First-principles data

SnZnO2 (P4mm) was studied in r2SCAN+D3(BJ), where its calculated Eg^dir equals 2.036 eV.